Janus monolayer Ge2STe of SnS type with Ge–S in the top sublayer and Ge–Te in the bottom sublayer, uniform polarization reversal at fixed lattice, s is the path length over all atoms by r2SCAN+rVV10 (remark: not checked against measurements) => cation off-centring along the armchair axis at path coordinate s = 2.74 Å 0.18 angstrom, cation off-centring along the armchair axis at path coordinate s = 3.1 Å 0.25 angstrom, cation off-centring along the armchair axis at path coordinate s = 3.49 Å 0.52 angstrom, cation off-centring along the armchair axis at path coordinate s = 3.84 Å 0.36 angstrom, cation off-centring along the armchair axis at path coordinate s = 4.32 Å -0.06 angstrom, cation off-centring along the armchair axis at path coordinate s = 4.72 Å -0.37 angstrom